- Ge3Sn2SiN8 (Pm), +1% uniaxial strain along [100]: GGA-PBEsol (remark: doubtful) directional harmonic mean hole mass ⟨1/mh*⟩⁻¹ 3.354 m₀
- In₂GaSe₂S, two-dimensional crystal, -1.5% uniaxial strain along a shortest lattice vector: HSE06@PBE calculated direct gap Eg,dir 2.406 eV
- lead zirconium tin oxide Pb₂ZrSnO₆ (Pmm2): r²SCAN (remark: doubtful: it includes the strain energy of another functional's geometry) heat of formation -2.2 eV atom⁻¹
- tungsten molybdenum nitride W₂MoN₃ (P6̄m2), -1% biaxial strain in the (0001) plane: GGA-PBE cell volume per atom 10 Å^3/atom